ordered Zn0.5Cd0.5SnP1.5Sb0.5 (P1), lattice parameters set to MgZnSn2P3Sb values by PBE0 => calculated direct gap E_g,dir 1.583 eV
Cs2CaH2F2 (I4/mmm), at 4 GPa by BEEF-vdW => calculated direct gap E_g,dir 3.752 eV
La2ScInO6 (R-3), lattice parameters set to La2AlInO6 values by MS-PBEl => calculated direct gap E_g,dir 4.995 eV
ordered CdS0.5Se0.5 (P-4m2), (110) biaxial strain, ε = +4.5% by PBEsol => calculated direct gap E_g,dir 0.411 eV
Al2PSb (R3m), +2.4% biaxial strain in the (0001) plane, other dimensions held by HSE06 => calculated direct gap E_g,dir 0.920 eV
Au2SnSSe2 (Cmc21) by LDA => calculated direct gap E_g,dir 0.937 eV
Ba3Bi2 (P-3m1) by rev-vdW-DF2 => calculated direct gap E_g,dir 0.332 eV
TiSnSe4 (P222_1) by LDA => calculated direct gap E_g,dir 1.048 eV
K2Na2HfTe4 (C222) by PBEsol => calculated direct gap E_g,dir 1.840 eV
Ga2MoWO8F2 (P-4m2), +1.6% uniaxial strain along [100], other dimensions held by HSE06 => calculated direct gap E_g,dir 4.867 eV, energy relative to the unstrained structure 2.360 meV per atom, stress along the uniaxial loading direction (positive for tension) 3.551 GPa
Hg2AgAlS4 (I-42m) by LDA => calculated direct gap E_g,dir 0.498 eV
ordered Ga0.8Al0.2Sb (R3m) by DD-r2SCANH => calculated direct gap E_g,dir 0.822 eV; vs measured: Ga0.8Al0.2Sb (alloy, F-43m): band gap = 0.94 eV (300 K, cast ingot, p-type 8.6e17 to 2.8e18 cm-3, optical)